DFT results

orthorhombic Ag3Sn, (001) plane strained biaxially by -0.8% by GGA-PBEsol (remark: doubtful: the k-mesh, or the interpolation on it, may be too coarse) → density of states within about 0.2 eV of the Fermi level 0.272 states/eV per atom